Calculated properties

When Ge(SH)<sub>3</sub>⁻ formation through loss of neutral SH in DEA to gaseous Ge(SH)<sub>4</sub> is calculated with CCSD(T)//ωB97X-D3(BJ) (remark: not checked against measurements), the thermochemical threshold energy at 0 K is 0.23 eV.

We ran r2SCAN+rVV10 on WZ Al<sub>0.75</sub>Sc<sub>0.25</sub>N(0001) between Ti-terminated TiB<sub>2</sub>(0001) plates with no voltage across them (8 cation layers, cation-ordered alloy with the minority species in zigzag chains, AlB<sub>2</sub>-structured TiB<sub>2</sub> strained into lattice match with the film, sharp-interface monodomain model) (remark: this method missed its lab check; the electrode is strained by up to 6.8%; includes any change in the interface's bonding) and found that its change in the electron barrier on polarization switching (pointing away from the electrode minus toward it) is -0.47 eV, its change in the electron barrier on polarization switching (pointing away from the electrode minus toward it, scaled to a thick film) is -0.46 eV and its effective screening length is -0.017 Å.

We ran r2SCAN on a Ga atom (bonded to 4 O; 2.51 Å from the defect) at an O vacancy holding one H (charge +1; as H on metal; the missing O was bonded to 1 In and 2 Ga; nearest metals Ga at 2.1 Å, Ga at 2.5 Å, In at 3.1 Å, Ga at 3.2 Å and Ga at 3.6 Å) in amorphous In-Ga oxide (In:Ga = 2:1) (remark: such values missed their lab check; a learned potential made the glass) and found that its quadrupole coupling C_Q of ⁷¹Ga is -19.0 MHz and its field-gradient asymmetry η is 0.85.

When the gas-phase dissociative ionization e⁻ + SnMeI → SnI⁺ + CH3 + 2 e⁻ is calculated with ωB97M-V//ωB97X-D3(BJ) (remark: not checked against measurements), the thermochemical threshold energy at 0 K is 9.33 eV.

When a-InGaZnO (In:Ga:Zn = 1:2:1) with one O atom replaced by N (O site with initial bond lengths O–Ga 1.95 and 1.98 Å, O–Zn 2.03 Å, O–In 2.16 Å, Fermi level at the CBM, chemical potentials from ½N<sub>2</sub> and ½O<sub>2</sub>) is calculated with HISS (remark: a learned potential made the glass; not checked against measurements, and a related check on crystals missed; a single hole may be bound too weakly; one site in one model), the formation energy (charge 0) is 5.03 eV.

We ran HSE06-D3(BJ)//r2SCAN+rVV10 on the etch step *OH + *OH → *O + H2O(g) (H2O forming from OH and a neighbouring OH; once the site has reacted with 2 HCl) on bare tetragonal SrTiO3(001), SrO-ended (1.21 nm² cell) (remark: not checked against measurements; the initial surface may have a lower form) and found that its reaction energy (to the separated products) is 1.54 eV.

When the perovskite compound PrAlO<sub>3</sub> (space group R-3c, zero stress, pseudocubic axes with a ≤ b ≤ c) is calculated with r2SCAN+rVV10, the lattice constant a is 3.761 Å, the lattice constant b is 3.762 Å, the lattice constant c is 3.762 Å and the volume per formula unit is 53.23 Å³.

We ran transition-state theory on optB88-vdW//r2SCAN+rVV10 on HfCl4 adsorbed on a full inhibitor layer of butanethiol (bound by BuSH → C4H9S* + ½ H2; 5.9 per nm²), less one molecule per cell, on bare Mo(110) slab (supercell area 1.54 nm², p<sub>gas</sub> = 10 Pa) (remark: not checked against measurements; it binds more strongly between the inhibitors; rates may be too high at low temperature; the adsorbed precursor has a lower state, perhaps behind a barrier; with estimated vibrations) and found that its log10 of the equilibrium fractional coverage by the intact molecule, ignoring reactions (250 °C) is -7.6.